Simulation summary

Calculations on Hf5Os4Co [P4/mmm] with MACE-MPA-0 (machine-learned potential) yield an incompressibility of 210 GPa.
Calculations on orthorhombic dihafnium silicide (Hf2Si) [Pnma, No. 62] with r²SCAN yield an incompressibility of 138 GPa.
With PET-OMAD-S (machine-learned potential), we obtain for orthorhombic ordered Mg0.25Hg0.75S0.5Se0.5 [Fmm2, No. 42] an incompressibility of 53 GPa.
Calculations on orthorhombic Mn-Rh-Ni-In compound MnRhNiIn [Pmmm, No. 47] with LDA yield an incompressibility of 186 GPa.
Calculations on tetragonal Pd-Cu-Ag compound PdCu2Ag [P4/mmm, No. 123] with HSE12s yield an incompressibility of 118 GPa.
Calculations on trigonal In4NPAs2 [P3m1, No. 156] with PET-MAD-S 1.6 (machine-learned potential) yield an incompressibility of 69 GPa.
Calculations on ZrTaAg8 [C2/m] with r²SCAN yield an incompressibility of 119 GPa.
Calculations on cubic Cu-Mn-Ga compound Cu2MnGa [Fm-3m, No. 225] with GGA-PBEsol yield an incompressibility of 145 GPa.